First-principles data

Within vdW-DF-C09, RbY2TlSe4 (space group P-6m2) is found to have an electron effective mass m* of 0.69 mₑ.
Within BLYP, sphalerite-type CdSe (biaxial ε∥ = -3%, (110) plane) (remark: without LO-TO splitting) is found to have a maximum zone-center phonon frequency (no LO-TO splitting) of 157 cm^-1. As measured, unstrained CdSe (zincblende, F-43m) has a zone-centre TO phonon of 169 cm⁻¹ (300 K).
Within PET-OMat-S (machine-learned potential), Ga3Al2N4P (space group Cm) is found to have a shear modulus (VRH average) of 82.11 GPa, an aggregate Young's modulus Y (VRH) of 206.7 GPa, a Poisson's ratio from the Hill-averaged bulk and shear moduli of 0.258, an empirically predicted hardness HV of 12.40 GPa, an aggregate compressional wave velocity VP of 7.423 km/s and a transverse sound velocity vt of the polycrystalline aggregate of 4.237 km/s.
Within DFT-HSE06, half-Heusler TiRhBi (remark: doubtful: it includes the strain energy of another functional's geometry) is found to have a ΔHf of -0.7 eV per atom.
Within TM, MoPd4 (space group R-3m) is found to have an average volume per atom of 15 Å3/atom.
Within DFT-HSE06, KAu2 (space group Imma) is found to have a near-Fermi-level density of states (DOS, window half-width ≈ 0.2 eV) of 0.203 states/eV per atom, a shear modulus (VRH average) of 13.86 GPa, an aggregate Young's modulus Y (VRH) of 37.25 GPa, a Poisson's ratio from the Hill-averaged bulk and shear moduli of 0.344, an aggregate compressional wave velocity VP of 2.521 km/s and a transverse sound velocity vt of the polycrystalline aggregate of 1.229 km/s.
TiP-type ZrAs (shear strain of +1.8% between the [11-20] and [0001] directions) was studied in DFT-r2SCAN, where its near-Fermi-level density of states (DOS, window half-width ≈ 0.2 eV) equals 0.324 states/eV per atom, its strain energy equals 2.356 meV atom⁻¹ and its stress in shear equals 2.046 GPa.
Within PBE0-1/3, AlVO4 (space group F-43m) (remark: without LO-TO splitting) is found to have a maximum zone-center phonon frequency (no LO-TO splitting) of 1104 cm^-1.